DFT results

Calculations on orthorhombic Ru₆TaHf₅ [Immm] with HSE yield a DOS within ~0.4 eV of E_F of 0.294 states/eV per atom.
Calculations on orthorhombic PdZrSb [Pnma] with r2SCAN+SOC yield a DOS within ~0.4 eV of E_F of 0.463 states/eV per atom.
With r2SCAN+D3(BJ)-ATM, we obtain for a neutral Cu interstitial in InGa5N5As [Cm] (36-atom cell) a DOS within ~0.4 eV of E_F of 0.083 states/eV per atom.
With HSE, we obtain for substitutional Pd on the Au site (Pd_Au) (next to 2 Au and 10 Cu) in orthorhombic Cu₁₃Au₃ [Amm2] (site fraction 1/6) a DOS within ~0.4 eV of E_F of 0.233 states/eV per atom.
With r2SCAN+rVV10, we obtain for a neutral vanadium vacancy (Vac_V) in orthorhombic MoV₂Ge₆ [C222] (calculated in a cell of 36 atoms) a DOS within ~0.4 eV of E_F of 0.434 states/eV per atom.
With HSEsol, we obtain for substitutional Br on the S site (Br_S) (site 4 of 4) in orthorhombic MoWTa₂S₈ [Imm2] (site fraction 1/16) a DOS within ~0.4 eV of E_F of 0.298 states/eV per atom.
Calculations on substitutional Au on the Al site (Au_Al) in G-phase Al₁₂Mn (2.08% Au-doped) with r²SCAN yield a DOS within ~0.4 eV of E_F of 0.294 states/eV per atom.
With GGA-PBEsol, we obtain for neutral H in an interstitial position (Hᵢ) in tetragonal Ir₉Ta₂Zr [P4/mmm] (calculated in a cell of 24 atoms) a DOS within ~0.4 eV of E_F of 0.415 states/eV per atom.